crystal & symmetry & system & method & remark & result \\
\hline
bare TiN(100) & - & reaction [C5H4N]* + RuCp2 → C5H5* + [C5H4N]Ru(C5H5)* (RuCp2 = bis(cyclopentadienyl)ruthenium) at a full inhibitor layer of pyridine (bound by pyridine → C5H4N* + ½ H2; 4.5 per nm²), less one molecule per cell,, 1.78 nm² cell, gas at 10 Pa & transition-state theory on optB88-vdW//r2SCAN+rVV10 & not checked against measurements; a structure isn't fully relaxed; from a constrained structure, not a true saddle; with estimated vibrations & log10 of the rate constant of the reaction from the adsorbed state in s⁻¹ (250 °C) -49.8 \\
melt-quenched Ti2ON film of about 10 Å thickness between two fcc Ir(111) crystals & - & lowest-energy of 3 small samples, listed bottom to top, close-packed rows parallel, both leads aligned & PBEsol + Landauer transport & the same calculation in r2SCAN missed its lab check on sharp joins of pure metals; a learned potential made the glass; its magnetic state is unsure & specific resistance 5.09 fΩ m²; mean electron reflection probability 90.8 %; Landauer conductance per area 0.1784 ×10¹⁵ S/m² \\
MoSi2 & I4/mmm & unsupported Ø 0.58 nm nanowire with [110] axial orientation, made, 9-atom Mo3Si6 repeat unit, axial transport at 300 K & PBEsol on rescaled r2SCAN geometries & not checked against measurements; partly reconstructed from the ideal cut; gapped, so only thermal carriers conduct and the value is very unsure & ballistic conductance 0.0605 G₀; ballistic conductance per cross-sectional area 0.0177 ×10¹⁵ S/m²; ratio to the bulk's ballistic conductance per area 0.146; ratio to the bulk's conductivity (at the same constant relaxation time) 0.0552 \\
clean (1-102) face of Al2O3 in the alpha phase & - & - & r2SCAN ΔSCF on r2SCAN+rVV10 geometries & - & core-level O 1s binding energy (interior line, about 4 Å deep, from the vacuum level, calibrated to one measured line) 536.02 eV \\
gas-phase reaction Ru(C6H6) + Si(OH)4 → RuH(OSi(OH)3)(C6H6) & - & second reactant: a molecular model of a silanol, in a model with no Si-H; surface modeled: silica & PW6B95-D3(BJ)//ωB97X-D3(BJ) (ωB97X-V for some structures) & not checked against measurements; another of the model's groups binds in the highest saddle, which may lie too low & activation enthalpy at 298 K (from separated reactants, singlet path) -23.1 kJ/mol \\
bare GaAs(110) & - & reaction MoO2Cl2 → MoO2Cl* + Cl* (dissociative adsorption), 1.35 nm² cell & RPBE//r2SCAN+rVV10 & not checked against measurements & adsorption energy before reaction (negative if bound) -0.11 eV; reaction energy (from the separated reactants to the product) -0.37 eV \\
formation of the I⁺ fragment ion from gaseous InI2⁺ by neutral loss of InI & - & - & ωB97M-V//ωB97X-D3(BJ) & not checked against measurements & dissociation energy at 0 K 3.86 eV \\
Si monovacancy near the interface between Si4O5N2 and Si(001) & - & site with 4 bonded Si neighbours, 5.0 Å into Si from interface 2 & HSE06 & one site in one model; shallow levels aren't counted; the defect moves or rebonds away from this site; a nearby site is lower; a lower state of another sort isn't counted & stable charge with the Fermi level at the VBM of Si 0.00 e; stable charge with the Fermi level at the CBM of Si -1 e \\
thermal ALD of RuSi on Ru/Si-terminated CsCl-type RuSi(110) from [RuCl2(CO)3]2, then SiH2Cl2 & - & doses: 10 Pa for 2 s then 100 Pa for 10 s, with 5 s purges & a mean-field microkinetic model on r2SCAN+rVV10//rev-vdW-DF2 (worse than guessing on published processes) & this model missed its lab check; growth from the precursor alone may be false; the model has no sink for the precursor's carbon, so any that stays limits growth; some by-products' volatility is assumed; self-limited growth, off the film's composition; the amount may depend on the film's assumed reach & net Ru growth per cycle (300 °C) 14 atoms/nm²; net Si growth per cycle (300 °C) 22 atoms/nm² \\
clean CoSi2(111) with the surface stacking sequence Si/Co/Si & - & N atom (bonded to 2 C and Hf, and to Si of the surface; one of 3 alike) of intact adsorbed Hf(NEtMe)4, θ = 0.91 nm⁻² & r2SCAN ΔSCF on r2SCAN+rVV10 geometries & not checked against measurements & core-level N 1s binding-energy shift (relative to N bonded to 2 C and Hf in gaseous Hf(NEtMe)4, after adding the adsorbate-free surface's work function) 1.38 eV; initial-state part of the N 1s shift (relative to N bonded to 2 C and Hf in gaseous Hf(NEtMe)4, after adding the adsorbate-free surface's work function) 3.44 eV; final-state (screening) part of the N 1s shift (relative to N bonded to 2 C and Hf in gaseous Hf(NEtMe)4, after adding the adsorbate-free surface's work function) -2.06 eV \\
wurtzite GaN co-doped with Zn on 2.08% of cation sites and O on 2.08% of anion sites & - & fully relaxed Ga47ZnN47O supercell, one special quasi-random structure & LDA & not checked against measurements & lattice constant a 3.154 Å; lattice constant c 5.142 Å \\
4H-SiC & P6_3mc & Gd_Si, -1 charged defect on a quasi-cubic Si site of the 4H lattice & PBEsol (partly with r2SCAN force constants) + T-matrix & not checked against measurements; the defect's scattering is probably a little low; a weak resonance can come from the cell's size; from a small supercell, whose images affect the defect strongly & resonant phonon-scattering frequency 2.9 THz \\